When K2LiMnO4 (space group C2/m) (at 300 K) is calculated with r²SCAN+U, the intragrain lattice thermal conductivity along a for a grain size of 100 nm is 1.5 W m-1 K-1, the intragranular κ_lat along the b axis (grain size 100 nm) is 1.2 W m-1 K-1 and the lattice thermal conductivity along the c axis within a single 100 nm grain is 1.1 W m-1 K-1.
We ran r²SCAN on AgCuSc₂O₄ (space group P6̄m2) (at 300 K) and found that its intragrain lattice thermal conductivity along a for a grain size of 100 nm is 11 W m-1 K-1, its intragranular κ_lat along the b axis (grain size 100 nm) is 11 W m-1 K-1 and its lattice thermal conductivity along the c axis within a single 100 nm grain is 13 W m-1 K-1.
We ran r²SCAN+rVV10 on AuAlTe (space group C2/m) (at 600 K) (remark: metallic, and in good metals electrons carry most of the heat; the lattice part leaves out scattering by electrons, so may be too high) and found that its intragrain lattice thermal conductivity along a for a grain size of 100 nm is 1.9 W m-1 K-1, its intragranular κ_lat along the b axis (grain size 100 nm) is 2.4 W m-1 K-1 and its lattice thermal conductivity along the c axis within a single 100 nm grain is 0.93 W m-1 K-1.
We ran r²SCAN on YMgGaS₄ (space group Imma) (at 300 K) and found that its intragrain lattice thermal conductivity along a for a grain size of 100 nm is 3.5 W m-1 K-1, its intragranular κ_lat along the b axis (grain size 100 nm) is 3.3 W m-1 K-1 and its lattice thermal conductivity along the c axis within a single 100 nm grain is 2.8 W m-1 K-1.
We ran r²SCAN+U on Fe₃O₂(PO₄)₂ (space group P2₁/c) (at 600 K) and found that its intragrain lattice thermal conductivity along a for a grain size of 100 nm is 1.6 W m-1 K-1, its intragranular κ_lat along the b axis (grain size 100 nm) is 1.9 W m-1 K-1 and its lattice thermal conductivity along the c axis within a single 100 nm grain is 1.6 W m-1 K-1.
We ran r²SCAN on Si (elemental silicon) (space group C2/m) (at 600 K) and found that its intragrain lattice thermal conductivity along a for a grain size of 100 nm is 8.6 W m-1 K-1, its intragranular κ_lat along the b axis (grain size 100 nm) is 19 W m-1 K-1 and its lattice thermal conductivity along the c axis within a single 100 nm grain is 11 W m-1 K-1.
When SrInF₅ (space group C2/c) (at 300 K) is calculated with r²SCAN, the intragrain lattice thermal conductivity along a for a grain size of 100 nm is 2.3 W m-1 K-1, the intragranular κ_lat along the b axis (grain size 100 nm) is 1.5 W m-1 K-1 and the lattice thermal conductivity along the c axis within a single 100 nm grain is 2.1 W m-1 K-1.
When NaNdS₂ (space group R3̄m) (at 600 K) is calculated with r²SCAN, the intragrain lattice thermal conductivity along a for a grain size of 100 nm is 1.7 W m-1 K-1, the intragranular κ_lat along the b axis (grain size 100 nm) is 1.7 W m-1 K-1 and the lattice thermal conductivity along the c axis within a single 100 nm grain is 0.61 W m-1 K-1.